We ran HSE on a H–Hf defect pair (H_i–Hf_Ge) in alpha-quartz germanium(IV) oxide (P3121) (charge 0, spin 1/2, about C1 symmetry, nucleus: Ge with 4 O at 1.76 to 2.18 Å, with the most spin) (remark: this charge is never the stable one) and found that its e²qQ/h of ⁷³Ge is 25.0 MHz, its EFG asymmetry parameter η is 0.59, its Voronoi atomic spin population ρ is 0.430 electrons, its local s-channel spin population (PAW-sphere projection) is 0.157 electrons, its p-orbital spin population in the atom's PAW sphere is 0.123 electrons and its d contribution to the site's PAW-sphere spin magnetisation is 0.012 electrons.
When a Ge–B defect pair (Ge_Al–B_Al) in 2H-aluminium nitride (charge 0, spin 1/2, about C1 symmetry, nucleus: Ge with 4 N at 1.95 to 2.08 Å, part of the defect and with the most spin) is calculated with r2SCAN on HSE06 geometries (remark: this charge is never the stable one), the e²qQ/h of ⁷³Ge is 25.2 MHz and the Voronoi atomic spin population ρ is 0.288 electrons.
When a La–Ge defect pair (La_Al–Ge_Al) in α-aluminum(III) oxide (R-3c) (charge +2, spin 1/2, about C1 symmetry, nucleus: Ge with 6 O at 1.87 to 1.94 Å, part of the defect, 5.34 Å from the atom with the most spin) is calculated with PBEsol on HSE06 geometries, the e²qQ/h of ⁷³Ge is -4.13 MHz and the Voronoi atomic spin population ρ is 0.000 electrons.
We ran r2SCAN on HSE06 geometries on Ge on Y's site next to interstitial H in cubic Y2O3 (Ia-3) (charge +1, spin 1/2, on the Y site with 6 O at a mean 2.28 Å, about C1 symmetry, nucleus: Ge with 3 O at 1.81 to 1.85 Å, part of the defect and with the most spin) (remark: this charge is never the stable one) and found that its e²qQ/h of ⁷³Ge is -20.1 MHz and its Voronoi atomic spin population ρ is 0.334 electrons.
When a Ge–Ca defect pair (Ge_Ga–Ca_Ga) in beta-gallium sesquioxide (charge +1, spin 1/2, on the Ga site with 4 O at a mean 1.84 Å and the Ga site with 6 O at a mean 2.00 Å, about C1 symmetry, nucleus: Ge with 4 O at 1.73 to 1.77 Å, part of the defect, 4.85 Å from the atom with the most spin) is calculated with HSE, the e²qQ/h of ⁷³Ge is -29.2 MHz, the EFG asymmetry parameter η is 0.26 and the Voronoi atomic spin population ρ is 0.000 electrons.